Computed values

| compound | space group | system | method | remark | result |
|---|---|---|---|---|---|
| Ge₂Bi₂S₂Te₃ | No. 8 | - | DFT-r2SCAN | - | hole mass (harmonic mean over directions) 0.479 m_e |
| Pb₅STe₄ | No. 139 | +0.75% biaxial strain parallel to (001) | DFT-PBE | - | mean electron effective mass 0.20 electron masses |
| Al₂NiPt | No. 4 | +1.6% (010) biaxial strain, out-of-plane dimension fixed | DFT-PBE | doubtful | density of states within about 0.2 eV of the Fermi level 0.236 states/eV per atom |
| WTi | No. 221 | -1% biaxial strain parallel to (001) | PET-OMAD-S (machine-learned potential) | - | volume 15.4 Å³ per atom |
| Cr₂AgK₃O₈ | No. 164 | - | SevenNet-0 (machine-learned potential) | - | volume 17.1 Å³ per atom |
| W₄S₅Se₃ | No. 6 | Pm configuration, 18% heteroatomic pairs | r2SCAN0 | doubtful: it includes the strain energy of another functional's geometry | energy relative to the Pm order with 25% unlike pairs 2.456 meV/atom |
| Bi₃SbTe₆ | - | 2D sheet, biaxial strain ε∥ = +1.5% | DFT-HSE06 | - | ionization potential 5.62 eV |
| Mo₅HfCN₅ | No. 156 | -1.5% biaxial strain parallel to (0001) | PET-MAD-S 1.6 (machine-learned potential) | - | volume 10.2 Å³ per atom |
| HZO | No. 65 | at 8 GPa | DFT-PBEsol | - | lowest optical phonon at the zone centre (negative if imaginary) 65.80 cm⁻¹; mean electronic relative permittivity 4.936; long-wavelength refractive index (mean over directions) 2.222 |
| IrPt₃Si₄ | No. 8 | -0.5% strain applied along the [001] axis | vdW-DF2 | - | density of states within about 0.4 eV of the Fermi level 0.231 states/eV per atom |
| germanium nitride | No. 227 | cell parameters taken from Si₃N₄ | DFT (LDA) | - | calculated band gap 2.65 eV |
| MoWS₂Te₂ | No. 187 | -0.5% strain applied along the [0001] axis | PBE+D3(BJ) | - | lowest optical phonon at the zone centre (negative if imaginary) 36.61 cm⁻¹ |